DFT results

With OFR2, we obtain for SrIr4Ga2Ge4 in I-42m (remark: doubtful: the gap is so narrow that the bands may be crossed or inverted) a theoretical lowest direct bandgap of 0.451 eV. Calculations on NbPo2H in R3m with MS-B86bl yield a theoretical lowest direct bandgap of 1.132 eV. Calculations on ordered Hg0.4Zn0.6S in Imm2 with GAM yield a theoretical lowest direct bandgap of 1.119 eV. With LDA, we obtain for Zn2Ag2TeO6 in C2/m a theoretical lowest direct bandgap of 0.830 eV. Calculations on a (110)-oriented surface of BiAg2SbSe4 in Imma (5.7 Å thin film) with SG4 yield a theoretical lowest direct bandgap of 1.139 eV. Calculations on a (010)-oriented surface of Sc2SbBi in Pbcm (3.6 Å thin film) with HSE06 yield a theoretical lowest direct bandgap of 1.002 eV. With HSE06, we obtain for ordered PbS0.6Te0.4 in R-3m a theoretical lowest direct bandgap of 0.849 eV and a hole eff. mass (directional harmonic avg.) of 0.173 mₑ. Calculations on a (100)-oriented surface of MgH2OCl2 in Pnma (4.4 Å thin film) with N12-SX yield a theoretical lowest direct bandgap of 6.271 eV. With LDA, we obtain for Cd3Se2Te in Imm2 a theoretical lowest direct bandgap of 0.198 eV. With r2SCAN+D3(BJ), we obtain for the (100) surface of YSc2N3 in Cmcm (17.1 Å film) a theoretical lowest direct bandgap of 1.092 eV. With r2SCAN, we obtain for a (100)-oriented surface of potassium cuprate(III) in Cmcm (4.5 Å thin film) a theoretical lowest direct bandgap of 1.698 eV. With HISS, we obtain for a (100)-oriented surface of RbCl2 in I4/mmm (9.0 Å thin film) a theoretical lowest direct bandgap of 4.219 eV. With HSE12, we obtain for a (100)-oriented surface of strontium dioxide in Cmcm (12.9 Å thin film) a theoretical lowest direct bandgap of 4.434 eV. Calculations on a sheet of Bi2Sb4Se4Te5 in Cm (1L) with rVV10 yield a theoretical lowest direct bandgap of 0.746 eV. With HSE03, we obtain for AlAuS2 in P2/c a theoretical lowest direct bandgap of 2.013 eV and a hole eff. mass (directional harmonic avg.) of 0.361 mₑ. Calculations on a (11-20)-oriented surface of AlZnPS in R3m (13.4 Å thin film) with mTASK yield a theoretical lowest direct bandgap of 3.244 eV. With HISS, we obtain for a (001)-oriented surface of Y2MgTe4 in C2/m (13.1 Å thin film) a theoretical lowest direct bandgap of 0.898 eV. With HSE12, we obtain for Ga2MgGeN4 in I-42m a theoretical lowest direct bandgap of 3.839 eV. With N12-SX, we obtain for a (100)-oriented surface of dimagnesium tricarbide in C2/m (14.0 Å thin film) a theoretical lowest direct bandgap of 1.988 eV. Calculations on a (11-20)-oriented surface of InSbSnS in R3m (4.8 Å thin film) with HISS+SOC yield a theoretical lowest direct bandgap of 2.010 eV. Calculations on a (0001)-oriented surface of magnesium orthovanadate in R-3m (4.6 Å thin film) with HSEsol yield a theoretical lowest direct bandgap of 1.633 eV. As measured, bulk Mg3V2O8 (Cmce) has an optical gap of 3.85 eV (fundamental absorption boundary, optical absorption). Calculations on a (100)-oriented surface of YBa2O3F in P4/nmm (4.3 Å thin film) with PBEsol yield a theoretical lowest direct bandgap of 2.772 eV. Calculations on the (11-20) surface of HgAsP in R3m (10.2 Å film) with LDA yield a theoretical lowest direct bandgap of 0.454 eV. With r2SCAN, we obtain for CuBa2LiP2 in P-6m2 a theoretical lowest direct bandgap of 0.855 eV. With HSE06, we obtain for a (11-20)-oriented surface of TlMgO6I in P312 (7.8 Å thin film) a theoretical lowest direct bandgap of 1.885 eV. Calculations on a sheet of Pt2ZrS6 in C2/m (layer count 2) with LDA (remark: doubtful: the cells may differ in a second way, such as a distortion that only some of them made, so their differences needn't come from the stated change) yield a theoretical lowest direct bandgap of 1.193 eV. With HISS+SOC, we obtain for a (11-20)-oriented surface of SnPbK2As2 in P3m1 (10.5 Å thin film) a theoretical lowest direct bandgap of 0.929 eV. Calculations on a (11-20)-oriented surface of AcKSeTe in R3m (4.6 Å thin film) with HSE12 yield a theoretical lowest direct bandgap of 3.427 eV. With HISS, we obtain for InSbSe in Pm a theoretical lowest direct bandgap of 1.945 eV and a hole eff. mass (directional harmonic avg.) of 0.862 mₑ. Calculations on the (100) surface of SrS3 in P-421m (6.7 Å film) with GW (G₀W₀@r2SCAN) yield a theoretical lowest direct bandgap of 3.854 eV. Calculations on SiSSe in P21/c with HISS yield a theoretical lowest direct bandgap of 4.332 eV. With HSE12, we obtain for the (100) surface of InAl4PSb4 in I-4 (14.4 Å film) a theoretical lowest direct bandgap of 1.253 eV.